DFT results

AlCl₃* → AlCl₂* + Cl* on Al/Ir-terminated IrAl(110) with 7.8 Cl/nm² preadsorbed, 1.02 nm² cell by RPBE//rev-vdW-DF2 (remark: the layer rearranges into a higher form than its reference, and a lower one may exist; only an estimate, as no saddle converged; the clean surface's value is doubtful) → difference in gas-referenced transition-state energy between the covered and clean surfaces (covered − clean) 3.76 eV
reaction Rh(CH2CHCHCH2)(Cp)* → Rh(CH2CHCHCH)(Cp)* + H* on Rh(111) precovered with 7.6 CO per nm², 1.57 nm² cell by r²SCAN+rVV10//rev-vdW-DF2 (remark: the same calculation in rev-vdW-DF2 missed its lab check on clean surfaces' barriers; only an estimate, as no saddle converged; the slab's lower magnetic state isn't used; it binds differently on the clean surface) → difference in gas-referenced transition-state energy between the covered and clean surfaces (covered − clean) 0.59 eV
reaction Ir(EtCp)(chd)* → Ir(cyclo[CH2CHCHCHCHCH])(EtCp)* + H* on Ir(111) precovered with 3.7 NH per nm², 1.61 nm² cell, chd: 1,3-cyclohexadiene by RPBE//rev-vdW-DF2 (remark: the layer has a lower arrangement that the search missed; the search may have missed a lower arrangement of the layer; it binds differently on the clean surface) → difference in gas-referenced transition-state energy between the covered and clean surfaces (covered − clean) 0.93 eV
dissociation of adsorbed Ru(CO)₄ into adsorbed Ru(CO)₃ and CO on the Al-terminated RuAl(100) surface precovered with 14.9 aluminum atoms per nm², 1.07 nm² cell by optB88-vdW//rev-vdW-DF2 (remark: the same calculation in rev-vdW-DF2 missed its lab check on clean surfaces' barriers; the layer is metastable; the clean surface's value is doubtful) → difference in gas-referenced transition-state energy between the covered and clean surfaces (covered − clean) -0.11 eV
CH₃CH₂OH(a) → CH₃CHOH(a) + H(a) on Ru(0001) precovered with 1.3 hexafluoroacetylacetonato ligands/nm², 1.59 nm² cell, hfac: hexafluoroacetylacetonate by optB88-vdW//rev-vdW-DF2 (remark: the same calculation in rev-vdW-DF2 missed its lab check on clean surfaces' barriers; the clean surface's cell may differ in width) → difference in gas-referenced transition-state energy between the covered and clean surfaces (covered − clean) -0.32 eV
Si₃H₈* → SiH₃SiHSiH₃* + H* on Co/Si-terminated CoSi(100) with 2.6 acac per nm², 1.56 nm² cell, acac: acetylacetonate by r²SCAN+rVV10//rev-vdW-DF2 (remark: the same calculation in rev-vdW-DF2 missed its lab check on clean surfaces' barriers; the slab's lower magnetic state isn't used; the clean surface's cell may differ in width; the clean surface's value is doubtful) → difference in gas-referenced transition-state energy between the covered and clean surfaces (covered − clean) 2.02 eV
SiH₂I₂* dissociation to SiHI₂* + H* on the (112) face of Si-terminated tetragonal MoSi₂ carrying 4.0 PF₃ per nm², 1.24 nm² cell by rev-vdW-DF2 (remark: this method missed its lab check on clean surfaces' barriers; the layer has a lower arrangement that the search missed; the surface itself rearranges; the layer rearranges into a lower form than its reference; the search may have missed a lower arrangement of the layer; the clean surface was searched harder than the layer; only an estimate, as no saddle converged) → difference in gas-referenced transition-state energy between the covered and clean surfaces (covered − clean) 1.03 eV
H abstraction from CH₃OH* to give CH₃O* and H* on Mo(321) bearing 1.2 PhEt per nm², 1.67 nm² cell, PhEt: ethylbenzene by rev-vdW-DF2 (remark: this method missed its lab check on clean surfaces' barriers; the clean surface's cell may differ in width) → difference in gas-referenced transition-state energy between the covered and clean surfaces (covered − clean) 0.08 eV
elementary step Si₃H₈* → SiH₃SiH₂SiH₂* + H* on the Si termination of NiSi₂(111) at 15.6 nm⁻² Ni precoverage, 1.15 nm² cell by RPBE//rev-vdW-DF2 (remark: it binds differently on the clean surface) → difference in gas-referenced transition-state energy between the covered and clean surfaces (covered − clean) -2.71 eV
reaction Ti(N(CH3)2)4* + H* → Ti(N(CH3)2)3* + HN(CH3)2* on Si-terminated C54-TiSi2(111) precovered with 13.2 H per nm², 1.82 nm² cell by rev-vdW-DF2 (remark: this method missed its lab check on clean surfaces' barriers; the layer has a lower arrangement that the search missed; the surface itself rearranges; the layer rearranges into a lower form than its reference; the search may have missed a lower arrangement of the layer; may include a further rebuilding of the surface; the clean surface was searched harder than the layer; the clean surface's cell may differ in width; the clean surface's value is doubtful) → difference in gas-referenced transition-state energy between the covered and clean surfaces (covered − clean) 0.90 eV
elementary step Al(CH₃)₂Cl* → Al(CH₃)₂* + Cl* on RhAl(110) (Al/Rh termination, F precoverage 11.9 nm⁻²), 1.01 nm² cell by r²SCAN+rVV10//rev-vdW-DF2 (remark: the same calculation in rev-vdW-DF2 missed its lab check on clean surfaces' barriers; the layer has a lower arrangement that the search missed; the surface itself rearranges; may include a further rebuilding of the surface; it binds differently on the clean surface) → difference in gas-referenced transition-state energy between the covered and clean surfaces (covered − clean) 0.21 eV
Ti(CH₃)Cl₃(ads) → TiCl₃(ads) + CH₃(ads) on Al₃Ti(110) (Al termination, H precoverage 17.1 nm⁻²), 1.4 nm² cell by r²SCAN+rVV10//rev-vdW-DF2 (remark: the same calculation in rev-vdW-DF2 missed its lab check on clean surfaces' barriers; the saddle has no imaginary mode on a rigid slab; the layer rearranges into a higher form than its reference, and a lower one may exist; the search may have missed a lower arrangement of the layer; it binds differently on the clean surface) → difference in gas-referenced transition-state energy between the covered and clean surfaces (covered − clean) 0.70 eV
reaction W(cyclo[CCHCHCHCHCH])* → W* + cyclo[CCHCHCHCHCH]* on Si-terminated tetragonal WSi2(112) precovered with 14.5 Si per nm², 1.24 nm² cell by r²SCAN+rVV10//rev-vdW-DF2 (remark: the same calculation in rev-vdW-DF2 missed its lab check on clean surfaces' barriers; the search may have missed a lower arrangement of the layer; the clean surface's value is doubtful) → difference in gas-referenced transition-state energy between the covered and clean surfaces (covered − clean) -0.27 eV
the reaction SiHCl3* → SiCl3* + H* on Si-terminated CoSi2(111) precovered with 1.3 iPr-amd per nm², 1.49 nm² cell, iPr-amd: N,N'-diisopropylacetamidinate by optB88-vdW//rev-vdW-DF2 (remark: the same calculation in rev-vdW-DF2 missed its lab check on clean surfaces' barriers; the clean surface's cell may differ in width) → difference in gas-referenced transition-state energy between the covered and clean surfaces (covered − clean) 0.13 eV
SiH₃N(CH₃)₂* → N(CH₃)₂* + SiH₃* step on Si-terminated TaSi₂(101̄2) already holding 7.9 CH₃O* per nm², 1.53 nm² cell by optB88-vdW//rev-vdW-DF2 (remark: the same calculation in rev-vdW-DF2 missed its lab check on clean surfaces' barriers; the layer has a lower arrangement that the search missed; the surface itself rearranges; counts from the reactant's rearranged layer; the top may be too high, as its layer is in a higher form than the reactant's; the search may have missed a lower arrangement of the layer; may include a further rebuilding of the surface; only an estimate, as no saddle converged; it binds differently on the clean surface) → difference in gas-referenced transition-state energy between the covered and clean surfaces (covered − clean) 2.30 eV
SiH₃N(CH₃)₂* → SiH₂N(CH₃)₂* + H* on Ni/Si-terminated NiSi(111) with 1.9 Me-amd per nm², 1.54 nm² cell, Me-amd: N,N'-dimethylacetamidinate by rev-vdW-DF2 (remark: this method missed its lab check on clean surfaces' barriers; the layer rearranges into a higher form than its reference, and a lower one may exist; the search may have missed a lower arrangement of the layer; it binds differently on the clean surface; the clean surface's cell may differ in width; the clean surface's value is doubtful) → difference in gas-referenced transition-state energy between the covered and clean surfaces (covered − clean) 0.50 eV